gaseous BH2(OiPr) was studied in PBE0-D3(BJ), where its R(B-H), central atom-ligand equals 1.196 Å, its R(B-O), central atom-ligand equals 1.337 Å, its IAO atomic charge at the B centre equals 0.14 e and its q_Bader(B), central atom equals 2.05 e.
gaseous BH2F (name: fluoroborane) was studied in ωB97X-D3(BJ), where its centre-to-ligand B–H distance equals 1.198 Å, its B–F interatomic distance equals 1.325 Å, its F–B–H valence angle equals 118 deg and its H–B–H angle equals 125 deg.
Within PBE0-D3(BJ), gaseous BH2(SiH3) is found to have a R(B-H), central atom-ligand of 1.195 Å, a R(B-Si), central atom-ligand of 2.008 Å, an IAO atomic charge at the B centre of -0.21 e and a q_Bader(B), central atom of 0.67 e.
gaseous BH2(SiMe3) was studied in PBE0-D3(BJ), where its R(B-H), central atom-ligand equals 1.199 Å, its R(B-Si), central atom-ligand equals 2.014 Å, its IAO atomic charge at the B centre equals -0.24 e and its q_Bader(B), central atom equals 0.64 e.
Within ωB97X-D3(BJ), gaseous BH (name: boron monohydride) is found to have a B–H interatomic distance of 1.237 Å.
an intermediate formed en route to RuH(O)₃(BH₂O) in the gas-phase addition reaction between RuO₄ and BH₃ (spin singlet, original and newly formed bonds coexisting) was studied in ωB97X-V, where its B–H distance (bond broken in the reaction) equals 1.33 Å, its Mayer bond order for the boron–hydrogen bond that undergoes cleavage in the reaction equals 0.51, its Ru-H bond distance (bond that forms during the reaction) equals 1.89 Å, its Mayer bond order of the Ru–H bond formed in the reaction equals 0.37, its B-O bond distance (bond that forms during the reaction) equals 1.49 Å and its Mayer bond order of the B–O bond formed in the reaction equals 0.77.
gaseous BH(PH3)⁻ (doublet, anion of: hydrido(phosphine)boron) was studied in ωB97X-D3(BJ), where its centre-to-ligand B–H distance equals 1.218 Å, its B–P interatomic distance equals 1.835 Å and its H–B–P valence angle equals 112 deg.
Within ωB97X-D3(BJ), the ligand redistribution BCl₃(g) + AlH₃(g) → BHCl₂(g) + AlH₂Cl(g) is found to have a new B–H bond length in the first product of 1.19 Å, a B-H Mayer BO (bond formed, product 1) of 0.98, a Hirshfeld partial charge on the B atom of the first product of 0.16 e, a r_Al–Cl (new bond in product 2) of 2.10 Å, a Mayer bond order of the new Al-Cl bond in the second product of 1.18 and a charge on the aluminum centre in the second product by Hirshfeld partitioning of 0.52 e.
gaseous [BH2(NH2)]2 was studied in PBE0-D3(BJ), where its R(B-H), central atom-ligand equals 1.205 Å, its R(B-N), central atom-ligand equals 1.597 Å, its IAO atomic charge at the B centre equals -0.07 e, its q_Bader(B), central atom equals 1.98 e and its spacing between the two central atoms equals 2.209 Å.
gaseous BH(NMe2)2 (name: bis(dimethylamino)borane) was studied in ωB97X-D3(BJ), where its centre-to-ligand B–H distance equals 1.205 Å, its centre-to-ligand B–N distance equals 1.420 Å, its H–B–N valence angle equals 117 deg and its N–B–N angle equals 127 deg.
Within ωB97X-D3(BJ), the ligand redistribution B(CH₃)₃(g) + Si₂H₆(g) → BH(CH₃)₂(g) + CH₃SiH₂SiH₃(g) is found to have a new B–H bond length in the first product of 1.21 Å, a B-H Mayer BO (bond formed, product 1) of 0.98, a Hirshfeld partial charge on the B atom of the first product of 0.19 e, a r_Si–C (new bond in product 2) of 1.88 Å, a Mayer bond order of the new Si-C bond in the second product of 1.11 and a q_Hirshfeld(Si) at the reaction site in the second product of 0.23 e.
Within ωB97X-D3(BJ), gaseous BH⁺ (doublet, cation of: boron monohydride) is found to have a B–H interatomic distance of 1.209 Å.
gaseous BH2(OtBu)⁺ (doublet, cation of: (tert-butoxy)borane) was studied in ωB97X-D3(BJ), where its centre-to-ligand B–H distance equals 1.222 Å, its B–O interatomic distance equals 1.286 Å, its H–B–H angle equals 117 deg, its narrowest H–B–O angle equals 121 deg and its widest angle at boron between B–H and B–O bonds equals 122 deg.
Within ωB97X-D3(BJ), gaseous BHEt (name: ethylhydridoboron) is found to have a centre-to-ligand B–H distance of 1.198 Å, a centre-to-ligand B–C distance of 1.546 Å and a C–B–H valence angle of 127 deg.
gaseous BH3(thf) (name: trihydrido(tetrahydrofuran)boron) was studied in ωB97X-D3(BJ), where its centre-to-ligand B–H distance equals 1.212 Å, its B–O interatomic distance equals 1.631 Å, its smallest H–B–H valence angle equals 114 deg, its largest H–B–H bond angle equals 115 deg and its H–B–O valence angle equals 104 deg.
Within ωB97X-D3(BJ), gaseous BHMeCl (name: chloro(methyl)borane) is found to have a centre-to-ligand B–H distance of 1.194 Å, a B–C interatomic distance of 1.556 Å, a B–Cl interatomic distance of 1.755 Å, a C–B–Cl valence angle of 121 deg, a C–B–H valence angle of 123 deg and a Cl–B–H valence angle of 116 deg.
Within ωB97X-D3(BJ), an intermediate of the gas-phase addition MoO2Br2 + BH3 → MoH(O)(BH2O)Br2 (singlet, with both the old and the new bonds) is found to have a B–H distance (bond broken in the reaction) of 1.40 Å, a Mayer bond order for the boron–hydrogen bond that undergoes cleavage in the reaction of 0.41, a Mo-H bond distance (bond that forms during the reaction) of 1.80 Å, a Mayer bond order of the Mo–H bond formed in the reaction of 0.53, a B-O bond distance (bond that forms during the reaction) of 1.47 Å and a Mayer bond order of the B–O bond formed in the reaction of 0.85.
gaseous BH3(AsH3) was studied in PBE0-D3(BJ), where its R(B-H), central atom-ligand equals 1.206 Å, its R(B-As), central atom-ligand equals 2.051 Å, its IAO atomic charge at the B centre equals -0.63 e and its q_Bader(B), central atom equals 1.67 e.
Within PBE0-D3(BJ), gaseous [BH2(OMe)]2 is found to have a R(B-H), central atom-ligand of 1.204 Å, a R(B-O), central atom-ligand of 1.541 Å, an IAO atomic charge at the B centre of 0.07 e, a q_Bader(B), central atom of 2.06 e and a spacing between the two central atoms of 2.182 Å.
gaseous BH(NEtMe)⁻ (singlet, anion of: (ethylmethylamido)hydridoboron) was studied in ωB97X-D3(BJ) (remark: the ion is at best metastable), where its centre-to-ligand B–H distance equals 1.246 Å, its B–N interatomic distance equals 1.438 Å and its H–B–N valence angle equals 106 deg.
Within ωB97X-D3(BJ), gaseous BH(NH3)⁺ (doublet, cation of: amminehydridoboron) is found to have a centre-to-ligand B–H distance of 1.186 Å, a B–N interatomic distance of 1.542 Å and a H–B–N valence angle of 120 deg.
Within ωB97X-D3(BJ), the transition state for the gas-phase addition reaction WOCl₄ + BH₃ → WH(BH₂O)Cl₄ (step 2 of 2 on the singlet surface) is found to have a B–H distance (bond broken in the reaction) of 2.35 Å, a Mayer bond order for the boron–hydrogen bond that undergoes cleavage in the reaction of 0.04, a W-H bond distance (bond that forms during the reaction) of 1.71 Å, a Mayer bond order of the W–H bond formed in the reaction of 0.86, a B-O bond distance (bond that forms during the reaction) of 1.39 Å and a Mayer bond order of the B–O bond formed in the reaction of 1.00.
gaseous BH(NH3) (name: amminehydridoboron) was studied in ωB97X-D3(BJ) (remark: a ground state's spin is unsure), where its centre-to-ligand B–H distance equals 1.229 Å, its B–N interatomic distance equals 1.680 Å and its H–B–N valence angle equals 98 deg.
gaseous BH2(NEtMe) (name: (ethylmethylamino)borane) was studied in ωB97X-D3(BJ), where its centre-to-ligand B–H distance equals 1.201 Å, its B–N interatomic distance equals 1.388 Å, its H–B–H angle equals 122 deg and its H–B–N valence angle equals 119 deg.